Calculated properties

Q: What does PBEsol give for the P21/c monoclinic phase of Hf0.5Zr0.5O2 with Lu dopants at 6.25% of cation sites and charge-neutralizing O vacancies at 1.56% of sites (film constrained in plane to the (001) net of the polar phase, biaxially strained by 0%, own lowest-energy orientation, alloy modeled by one Hf15Zr15Lu2O63 SQS) (remark: not checked against measurements)?
A: The energy relative to the polar Pca21 film is -42.0 meV per formula unit.

Q: What does HSE06+D3(BJ)//r²SCAN+rVV10 give for the W_n cluster (n = 2) on silylated α-cristobalite SiO2(101) (OSiMe3 coverage 2.4 nm⁻², OH coverage 2.4 nm⁻²) (best structure from the search, no reaction with the substrate) (remark: the same calculation in r2SCAN+rVV10 missed its lab check; may include a change of the surface itself; an atom lies within the surface; rests on an intact structure that is metastable against reacting with the surface)?
A: The binding energy per atom against isolated adatoms (positive if bound) is 1.82 eV, the energy to detach one atom as an isolated adatom is 3.65 eV and the binding energy per atom against free atoms (positive if bound) is 2.50 eV.

Task: estimate the r²SCAN+rVV10 result for one triplet O2 molecule in amorphous-phase Ta3N5 (deepest energy well in a single cell, centered 2.27 Å from the closest atom of the undisturbed matrix, with a closest contact of 2.28 Å between O and Ta) (remark: not checked against measurements; a learned potential made the glass; the search can miss sites where the gas takes an electron or reacts; for the intact gas, which may also react with the glass; the gas is partly an ion, which semilocal DFT favours; some of the gas's spin passes to the glass).
Answer: solution energy (from the free gas, negative if bound) 0.68 eV and zero-point correction to the solution energy 0.06 eV

Q: What does LAK on r²SCAN geometries give for an H atom (of a hydroxyl; nearest O at 0.978 and 2.55 Å; its O has In at 2.16 Å (which has 6 O), In at 2.19 Å (5 O), In at 2.63 Å (6 O); H at 1.60 Å) at two interstitial H from a split H2 (charge 0; as one H on metal and a hydroxyl; the metals nearest to either H are In at 1.9 Å, In at 2.1 Å, In at 2.6 Å, In at 2.6 Å and In at 3.1 Å) in In2O3 with an amorphous structure (remark: such values missed their lab check, which had only other elements; a learned potential made the glass; includes a lasting rearrangement of the glass)?
A: The quadrupole coupling C_Q of ²H is 0.258 MHz and the field-gradient asymmetry η is 0.05.

Task: estimate the PBEsol on r²SCAN geometries result for Nb migration by the interstitial mechanism in NiSi2 [Fm-3m] (remark: not checked against measurements; a lower path may be missing).
Answer: migration barrier (in all three dimensions) 5.30 eV and solution energy at the highest saddle (against bulk Nb) 5.22 eV

Task: estimate the harmonic transition-state theory on r²SCAN+rVV10//rev-vdW-DF2 result for the reaction Ni(CH2CHCH2)(Cp)* → Ni(CH2CHCH2)* + (Cp)* on Al/Ni-terminated NiAl(110) precovered with 5.3 CH3 per nm² (in-plane cell area 0.94 nm²) (remark: the same calculation in rev-vdW-DF2 missed its lab check on clean surfaces' barriers; the saddle has no imaginary mode on a rigid slab; a lower path may have been missed; DFT didn't follow the whole path; may be too fast, as any rise to the separated fragments isn't counted).
Answer: log10 of the forward rate constant in s⁻¹ (200 °C) -0.1, log10 of the forward rate constant in s⁻¹ (300 °C) 2.1, log10 of the forward rate constant in s⁻¹ (400 °C) 3.6 and log10 of the reaction probability per collision from the gas (300 °C, if the layer doesn't block it) -8.9

Q: What does HSE06 on r²SCAN geometries give for interstitial Ru in amorphous TeO2 (-1 charge state, Fermi level at the middle of the gap, averaged over supercells using the most stable site in each) (remark: not checked against measurements; a learned potential made the glass)?
A: The solution energy (against a free Ru atom) is -3.53 eV.

Q: What does ωB97M-V/SMD//B3LYP-D4 give for intermediate 2 of the Si(OH)2F-OSiH3 + HF2⁻ reaction in water (Si–O scission, cluster model of SiO2) (6 further explicit waters, etchant at 1 mol/L, associative path; at this point: adduct)?
A: The Si-O Wiberg bond order (bond to the leaving group) is 0.37, the intrinsic atomic orbital charge on the central Si is 1.96 e and the intrinsic atomic orbital charge on the leaving O is -0.87 e.

Task: estimate the r2SCAN result for P on Se's site next to Re on W's site in 2H-WSe2 [P63/mmc] (2H polytype, at the measured lattice, charge 0, Cs symmetry, local vibrational mode: the 2nd highest of 3).
Answer: harmonic wavenumber 342 cm-1

Q: What does r²SCAN ΔSCF on r²SCAN+rVV10 geometries give for an F atom (in F5W; bonded to W; F-W 1.89 Å; one of 4 alike) of the adsorbed product of the step WF6 → WF5* + F* on clean GaAs(110) (at a coverage of 0.74/nm²) (remark: its lab check passed, but had no case like this; the product may have lower forms; less sure, as electrons probably drifted into a level that the hole pulls down)?
A: The core-level F 1s binding energy (from the vacuum level of the adsorbate-free surface, calibrated to one measured line) is 690.15 eV.

Task: estimate the r²SCAN+rVV10 result for a Si atom (in C4H12NSi; bonded to N and 2 C, and to 2 Ta of the surface) of reacted SiMe3(NMe2) (split into C4H12NSi (on Ta), CH2 (on Ta) and H (on Ta)) on bare θ-TaN(0001), ending in Ta (at a coverage of 1.12/nm²) (remark: the surface is metastable, as it has a lower form; other products may be lower).
Answer: bond length Si-N 1.84 Å, shortest bond length Si-C 1.90 Å, longest bond length Si-C 1.91 Å, bond length Si-Ta (to the surface) 2.69 Å and height above the adsorbate-free surface's top heavy atom 2.1 Å

Task: estimate the PBE0-D3(BJ)/SMD//B3LYP-D4 result for the reaction Si(NH2)3-SiH3 + HF2⁻ in water that cleaves the Si-Si bond (cluster model of Si-rich nitride) (3 extra explicit H2O, [etchant] = 1 M, associative pathway) (remark: this method missed its lab check; the change with temperature is unreliable; probably overstates the barrier, as another protonated group would leave first; a lower path may exist).
Answer: log10 of the Eyring rate per bond in s⁻¹ (80 °C, 1 mol/L of etchant) 2.6

Q: What does RPBE at r²SCAN's lattice give for C on O's site next to C on O's site in α-Al2O3 [R-3c] (charge 0, C1 symmetry)?
A: The bond length C-C (at the defect) is 1.442 Å.

Task: estimate the HSE06 result for a pair made of Zn-site Cu and O-site S in ZnO (charge +1, spin 1, about Cs symmetry, nucleus: O with 4 Zn at 1.95 to 1.98 Å, 5.39 Å from the atom with the most spin).
Answer: principal ¹⁷O hyperfine value (smallest in size) -0.80 MHz, principal ¹⁷O hyperfine value (middle in size) -0.81 MHz, principal ¹⁷O hyperfine value (largest in size) -5.61 MHz and core-polarization part of the isotropic ¹⁷O hyperfine coupling 1.30 MHz

Q: What does r²SCAN+rVV10 give for the polar Pca2₁ phase of Hf0.5Zr0.5O2 with 3.12 cat.% Ga and 3.12 cat.% P (σ = 0, Hf15Zr15GaPO64 SQS (one configuration), monodomain, direction 1 = longest axis, direction 3 = +P defined from the fluorite structure) (remark: not checked against measurements)?
A: The piezoelectric constant e33 is -1.54 C/m², the piezoelectric constant e31 is -2.08 C/m², the piezoelectric constant e32 is -1.85 C/m², the piezoelectric constant e15 is -0.25 C/m² and the piezoelectric constant e24 is 0.71 C/m².

Q: What does r²SCAN-D4/SMD//B3LYP-D4 give for hydrolytic cleavage of the hafnium–oxygen bond of the HfO2 model compound Hf(OH)F2-OHf(OH)3 by H3O⁺ in aqueous acid (hydrolysis in 1 M etchant with 3 extra explicit solvent waters) (remark: this method missed its lab check; the metal has fewer neighbors than in many solids, so may react far more easily than its film; the metal may hold too few waters; ωB97M-V's barriers on metals are below measured ones; forms with a further bridge, which can be much lower, were left out)?
A: The Gibbs energy barrier at 25 °C (largest rise from the reactants or any minimum reached first) is 64.4 kJ/mol and the log10 of the Eyring rate per bond in s⁻¹ (25 °C, 1 mol/L of etchant) is 1.5.

Q: What does r2SCAN give for an O atom (bonded to 3 In and 1 Zn; 3.13 Å from the defect) at an O vacancy with one H 2.7 Å away (charge -1; as H on metal; the missing O was bonded to 2 In and 1 Ga; the metals nearest to the vacant site are In at 1.5 Å, Ga at 1.7 Å, In at 2.9 Å, Zn at 3.2 Å and In at 3.3 Å) in amorphous oxide with a metal composition of In:Ga:Zn = 3:1:1 (remark: such values missed their lab check; a learned potential made the glass; metals trap two of the electrons, and in HSE06 such forms are almost never as stable as charge +1; includes a lasting rearrangement of the glass)?
A: The quadrupole coupling C_Q of ¹⁷O is 2.43 MHz and the field-gradient asymmetry η is 0.42.

Task: estimate the B3LYP-D4/C-PCM result for the transition state in the aqueous cleavage of the Si-C bond of Si(OH)3-CH3 (a cluster model of a low-k organosilicate) by water (1 further explicit water, in pure water, direct path with no adduct; at this point: Si-O forms, Si-C breaks and H transfer).
Answer: Si-C distance (bond to the leaving group) 2.227 Å, magnitude of the imaginary frequency 1496 cm-1, Si-O distance (forming bond) 1.760 Å and angle between the forming bond and the bond to the leaving group 78 degrees

Q: What does PBE0-D3(BJ)//ωB97X-D3(BJ) give for the homogeneous gas reaction in which PtF6 and Ga(CH3)3 swap ligands to yield Pt(CH3)F5 and Ga(CH3)2F (remark: not checked against measurements; the saddle lies below the separated products; a far lower saddle may exist; strong spin-orbit coupling is left out)?
A: The activation enthalpy at 298 K (from separated reactants, triplet path) is -227.9 kJ/mol.

Q: What does r²SCAN with HSE06 band edges give for Ga-site Ba in ordered Ga0.875Al0.125As [F-43m, No. 216] (ordered alloy, 24g site, 4 As nearest neighbours at a mean 2.46 Å, elemental reservoirs) (remark: not converged with the cell's size; not checked against measurements)?
A: The formation energy with Fermi level in mid gap is 1.48 eV and the most stable charge with Fermi level in mid gap is -1 e.

Q: What does r2SCAN give for an O atom (bonded to 2 Ga and 1 Zn; 3.97 Å from the defect) at interstitial H (charge +1; as a hydroxyl; nearest metals Ga at 2.3 Å, Ga at 2.4 Å, Ga at 2.6 Å, Ga at 3.3 Å and Ga at 3.3 Å) in amorphous ternary oxide containing gallium and zinc in a mole ratio of 2 to 1 (remark: not checked against measurements; a learned potential made the glass; without the cell's charged background, about 0.2 eV higher per unit of positive charge; with the core hole its sign may differ)?
A: The initial-state O 1s binding-energy shift (relative to its element's mean in the defect-free film) is -0.08 eV and the initial-state O 1s binding-energy shift (relative to the same atom without the defect) is 0.49 eV.

Q: What does r²SCAN molecular dynamics give for the recoil ejection of W from the surface of initially bare W(110), then modified (added O: 1.2 per nm²) (kick along the outward normal to the W atom, which has 10 W-W and 1 W-O bonds to the surface and lies 1.16 Å below the highest atom, 0.85 nm² cell at 0 K, one trajectory after a recoil of 11.45 eV)?
A: The gain in potential energy (at 159.25 fs) is 9.66 eV, the gain in potential energy (at 207.25 fs) is 9.97 eV and the gain in potential energy (at 261.25 fs) is 10.12 eV.

Task: estimate the r2SCAN result for Mg on C's site next to O on C's site in C [Fd-3m] (charge -2, Cs symmetry).
Answer: mean distance from O to 2 C neighbours (for the defect's O) 1.374 Å and net spin moment 0 μB

Q: What does LAK on r²SCAN geometries give for a Ga atom (bonded to 5 O; 3.36 Å from the defect) (the higher in coupling of 2 such) at an O vacancy holding one H (charge -1; as H on metal; the missing O was bonded to 2 In and 2 Ga; nearest metals In at 1.8 Å, Ga at 2.0 Å, In at 2.1 Å, Ga at 2.5 Å and Ga at 3.7 Å) in amorphous ternary oxide containing indium and gallium in a mole ratio of 1 to 2 (remark: such values missed their lab check; a learned potential made the glass; metals trap two of the electrons, and in HSE06 such forms are almost never as stable as charge +1)?
A: The quadrupole coupling C_Q of ⁷¹Ga is -10.2 MHz.